{"formula": "BeRuSi(201) surface", "sg": "Fdd2, no. 43", "xc": "DFT-r2SCAN", "remark": "may be polar", "surface energy [J/m2]": 2.65}
{"formula": "BiLu", "sg": "P6̄m2, no. 187", "case": "temperature: 600, bands: hse06, doping: 20", "xc": "Boltzmann transport with scattering in proportion to the density of states (r²SCAN's bands fitted to HSE06's, without spin-orbit coupling)", "Seebeck coefficient with 10²⁰ electrons per cm³ at 600 K, with scattering in proportion to the density of states [μV/K]": 92, "Seebeck coefficient with 10²⁰ holes per cm³ at 600 K, with scattering in proportion to the density of states [μV/K]": 26}